orthorhombic LaSbTe in Pnma
functional: r2SCAN + spin-orbit coupling
spin-orbit-induced spin splitting in the valence band: 0.00 meV
spin-splitting parameter α of the valence band: 0.00 eV Å
spin splitting of the conduction band: 0.00 meV
spin-splitting strength α in the conduction band: 0.00 eV Å

trigonal Fr2Ga2Sb2O7 in P-3m1
functional: r2SCAN + spin-orbit coupling
spin-orbit-induced spin splitting in the valence band: 0.00 meV
spin-splitting parameter α of the valence band: 0.00 eV Å
spin splitting of the conduction band: 0.00 meV
spin-splitting strength α in the conduction band: 0.00 eV Å

triclinic Sr4Nb2O9 in P-1
functional: r2SCAN + spin-orbit coupling
spin-orbit-induced spin splitting in the valence band: 0.00 meV
spin-splitting parameter α of the valence band: 0.00 eV Å
spin splitting of the conduction band: 0.00 meV
spin-splitting strength α in the conduction band: 0.00 eV Å

CsCeCl5 in C2/c
functional: r2SCAN + spin-orbit coupling
spin-orbit-induced spin splitting in the valence band: 0.00 meV
spin-splitting parameter α of the valence band: 0.00 eV Å
spin splitting of the conduction band: 0.00 meV
spin-splitting strength α in the conduction band: 0.00 eV Å